DFT results

P on Si's site with added H near the interface of nitrided SiO2 on the polar faces of 4H-SiC, 0.7 Å into the 4H-SiC from interface 1, the Si face, (0001), of 4H-SiC against nitrided SiO2 by HSE06 hybrid DFT (remark: one site in one model; a metastable level; its depth differs with its charge; this method missed its lab check) -> transition level above valence band of 4H-SiC (+2/+1) 1.99 eV, transition level above valence band of 4H-SiC (+1/0) 0.09 eV